A (11-20) slab of ordered ZnS0.5Se0.5 (space group R3m) (3.9 Å film) was studied in DFT-PBE, where its IP equals 5.88 eV.
Within DFT-PBEsol, a (10-10) slab of B4 magnesia (8.6 Å film) is found to have an IP of 5.50 eV. In the lab, MgO (Fm-3m) shows an ionisation energy of 6.7 eV (MIES).
Within DFT (LDA), the (111) surface of diamond cubic Si (space group Fd-3m) (12.6 Å film, hydrogen-capped) is found to have an IP of 4.69 eV.
Within r2SCAN+D3(BJ), a sheet of In2TeSe (space group Pmn21) (2 layers) is found to have an IP of 5.55 eV.